optB88-vdW gives Na2LaBiSe4 [P2/m] an E$_{f}$ of -1.38 eV atom⁻¹.
PBEsol predicts that HfZrNi$_{4}$ [F$\bar{4}$3m, #216] (remark: without LO-TO splitting) has a maximum zone-center phonon frequency (no LO-TO splitting) of 351 1/cm.
PET-OMat-S (machine-learned potential) predicts that GaAl$_{2}$B$_{2}$N$_{5}$ [Imm2, #44] has a wavenumber of the lowest-lying optical phonon at the Brillouin zone centre (negative if imaginary) of 173.8 1/cm.
r2SCAN gives TaNiP [P$\bar{6}$m2, #187] (on the lattice of HfNiP) an average DOS within approximately ±0.2 eV of the Fermi level of 0.179 states/eV per atom, a ⟨v$_{F}$⟩ of 3.386 10⁵ m/s, a maximum atom-resolved spin moment of 0.000 μ_B, a direction-averaged ω$_{p}$ of 1.716 eV, an ω$_{p}$ ∥ c of 1.880 eV and a (ρλ)_avg over directions of 62.55 10⁻¹⁶ Ω m².
PBEsol gives MgLaZn [P-62m] a lattice parameter a of 7.351 Å, a c of 4.659 Å, a ρ$_{calc}$ of 5.224 g cm⁻³ and a mean NN distance of 2.946 Å.
HSE06 predicts that WCu5Al4 [P4/mmm] (on the lattice of WRu5Al4) has a calculated bandgap of 0.00 eV.
r2SCAN gives MgHgSn2As3P [P1] (+2.25% biaxial strain in the (001) plane) a maximum distance from Mg to its first-shell neighbors of 2.650 Å and a perpendicular strain ε$_{⊥}$ along the (001) normal of -2.679 %.
optB88-vdW gives AgPt$_{7}$Ge$_{2}$ [Cm, #8] an E$_{f}$ of -0.10 eV atom⁻¹.